Calculated properties

Calculations on La₆AsTe₃S₂ in C2/m with r2SCAN+rVV10 yield a band centre from the Fermi level (filled shells, As 4p) of -2.76 eV, an electrons per atom (filled shells, Te 5s) of 1.6, a band centre from the Fermi level (filled shells, Te 5s) of -11.94 eV, an electrons per atom (filled shells, Te 5p) of 4.4, a band centre from the Fermi level (filled shells, Te 5p) of -3.62 eV and an electrons per atom (filled shells, S 3p) of 4.5.

With DFT-r2SCAN, we obtain for Mg5Ga2As6 in Pbam a band centre from the Fermi level (filled shells, As 4p) of -3.20 eV.

Calculations on InCu₂Cl₆ in C2/c with r2SCAN+U+rVV10 yield a band centre from the Fermi level (filled shells, Cl 3p) of -2.88 eV.

With r2SCAN+rVV10, we obtain for Sn₆SbSe₃S₂ in C2/m a band centre from the Fermi level (filled shells, Sb 5p) of -3.01 eV, an electrons per atom (filled shells, Se 4p) of 4.5, a band centre from the Fermi level (filled shells, Se 4p) of -3.41 eV, an electrons per atom (filled shells, S 3p) of 4.6 and a band centre from the Fermi level (filled shells, S 3p) of -3.51 eV.

Calculations on InAuSb in P3m1 with r2SCAN+rVV10 yield a band centre from the Fermi level (filled shells, Sb 5s) of -9.15 eV, an electrons per atom (filled shells, Sb 5p) of 3.3 and a band centre from the Fermi level (filled shells, Sb 5p) of -3.10 eV.

Calculations on UCr₄Se₈ in R3̄m with DFT-r2SCAN yield a band centre from the Fermi level (filled shells, Se 4p) of -2.86 eV.

With r2SCAN+rVV10, we obtain for Y₄GeSb₂As in P2/m a band centre from the Fermi level (filled shells, As 4p) of -2.08 eV.

With r2SCAN+rVV10, we obtain for BiGa₄As₃ in P4̄3m a band centre from the Fermi level (filled shells, Bi 6p) of -2.66 eV, an electrons per atom (filled shells, As 4s) of 1.5, a band centre from the Fermi level (filled shells, As 4s) of -11.29 eV, an electrons per atom (filled shells, As 4p) of 3.6 and a band centre from the Fermi level (filled shells, As 4p) of -3.40 eV.

Calculations on BaYbCdP2 in Cmc21 with r2SCAN+rVV10 yield a band centre from the Fermi level (filled shells, Cd 4d) of -9.67 eV, an electrons per atom (filled shells, P 3p) of 4.4 and a band centre from the Fermi level (filled shells, P 3p) of -2.92 eV.

Calculations on Mn₂TlNaI₈ in P3̄ with r2SCAN+U+rVV10 yield a band centre from the Fermi level (filled shells, I 5p) of -1.51 eV.

Calculations on Cr₆LaS₈ in R3̄ with DFT-r2SCAN yield a band centre from the Fermi level (filled shells, S 3p) of -4.14 eV.

Calculations on Bi₃SnIn₂ in P2₁/m with r2SCAN+rVV10 yield a band centre from the Fermi level (filled shells, Sn 5p) of -2.94 eV, an electrons per atom (filled shells, Bi 6s) of 1.8, a band centre from the Fermi level (filled shells, Bi 6s) of -10.82 eV, an electrons per atom (filled shells, Bi 6p) of 3.1 and a band centre from the Fermi level (filled shells, Bi 6p) of -2.76 eV.

Calculations on Sn₄PdSe₃ in Pm with r2SCAN+rVV10 yield a band centre from the Fermi level (filled shells, Se 4p) of -3.35 eV.

Calculations on Am₄Cu₄K₂S₉ in C2/m with DFT-r2SCAN yield a band centre from the Fermi level (filled shells, Am 5f) of -0.75 eV, an electrons per atom (filled shells, S 3p) of 4.7 and a band centre from the Fermi level (filled shells, S 3p) of -3.32 eV.

Calculations on Ag₃SbSe₄ in I4̄2m with r2SCAN+rVV10 yield a band centre from the Fermi level (filled shells, Se 4p) of -3.04 eV.

With r2SCAN+rVV10, we obtain for La5Bi4As in I4/mmm a band centre from the Fermi level (filled shells, Bi 6p) of -1.65 eV, an electrons per atom (filled shells, As 4s) of 1.6, a band centre from the Fermi level (filled shells, As 4s) of -9.80 eV, an electrons per atom (filled shells, As 4p) of 3.9 and a band centre from the Fermi level (filled shells, As 4p) of -1.82 eV.

Calculations on CuMnLaP₂ in I4̄m2 with DFT-r2SCAN yield a band centre from the Fermi level (filled shells, Cu 3d) of -3.42 eV, an electrons per atom (filled shells, P 3p) of 4.0 and a band centre from the Fermi level (filled shells, P 3p) of -3.54 eV.

With DFT-r2SCAN, we obtain for BiNi₄La₂As₃ in P4̄m2 a band centre from the Fermi level (filled shells, As 4p) of -3.96 eV.

With r2SCAN+rVV10, we obtain for ZnEuSb₂ in P4/nmm a band centre from the Fermi level (filled shells, Sb 5s) of -9.48 eV, an electrons per atom (filled shells, Sb 5p) of 3.7 and a band centre from the Fermi level (filled shells, Sb 5p) of -2.88 eV.

With r2SCAN+rVV10, we obtain for La₅SbTe₄ in I4/mmm a band centre from the Fermi level (filled shells, Sb 5p) of -2.49 eV, an electrons per atom (filled shells, Te 5s) of 1.6, a band centre from the Fermi level (filled shells, Te 5s) of -12.24 eV, an electrons per atom (filled shells, Te 5p) of 4.4 and a band centre from the Fermi level (filled shells, Te 5p) of -4.00 eV.

Calculations on CrTl₄Br₇ in C2/m with r2SCAN+U+rVV10 yield a band centre from the Fermi level (filled shells, Br 4p) of -2.05 eV.

Calculations on Y8Ge3BiTe4 in R-3m with r2SCAN+rVV10 yield a band centre from the Fermi level (filled shells, Bi 6s) of -11.29 eV, an electrons per atom (filled shells, Bi 6p) of 3.8, a band centre from the Fermi level (filled shells, Bi 6p) of -2.64 eV, an electrons per atom (filled shells, Te 5s) of 1.7, a band centre from the Fermi level (filled shells, Te 5s) of -12.18 eV and an electrons per atom (filled shells, Te 5p) of 4.6.

Calculations on AmAg₃S₃ in R3̄ with DFT-r2SCAN yield a band centre from the Fermi level (filled shells, S 3p) of -3.28 eV.

With r2SCAN+rVV10, we obtain for Tl₂K₃S₄ in C2/c a band centre from the Fermi level (filled shells, S 3p) of -2.86 eV.

With DFT-r2SCAN, we obtain for CuIn4SnS8 in R3m a band centre from the Fermi level (filled shells, Sn 5s) of -7.05 eV, an electrons per atom (filled shells, Sn 5p) of 1.8, an electrons per atom (filled shells, S 3p) of 4.7 and a band centre from the Fermi level (filled shells, S 3p) of -4.12 eV.

Calculations on Ag2InS3 in Cc with DFT-r2SCAN yield a band centre from the Fermi level (filled shells, S 3p) of -2.84 eV.

Calculations on ScYCa₂Te₄ in P2/m with r2SCAN+rVV10 yield a band centre from the Fermi level (filled shells, Te 5p) of -4.24 eV.

Calculations on Y2Co3NiP4 in P-4m2 with DFT-r2SCAN yield a band centre from the Fermi level (filled shells, P 3p) of -4.77 eV.

Calculations on Y₅As₄S in Immm with DFT-r2SCAN yield a band centre from the Fermi level (filled shells, S 3p) of -4.96 eV.

Calculations on La4GeTeSe2 in P2/m with r2SCAN+rVV10 yield a band centre from the Fermi level (filled shells, Se 4p) of -4.16 eV.

With r2SCAN+rVV10, we obtain for Sn₂La₆AsTe₃ in C2/m a band centre from the Fermi level (filled shells, Te 5s) of -11.79 eV, an electrons per atom (filled shells, Te 5p) of 4.5 and a band centre from the Fermi level (filled shells, Te 5p) of -3.53 eV.

Calculations on Cu₅Ge₂S₇ in C2 with DFT-r2SCAN yield a band centre from the Fermi level (filled shells, S 3p) of -4.20 eV.